Calculated properties

| Formula | Symmetry | System | Functional | Charge-state transition level (-/0) referenced to the VBM [eV] | Charge-state transition level (-/0) under the CBM [eV] |
|---|---|---|---|---|---|
| As₂La | P2₁/c | tin-on-arsenic substitution (Sn_As), 4e site (0.28, 0.62, 0.45) | DD-RSH-CAM | 0.11 | 0.14 |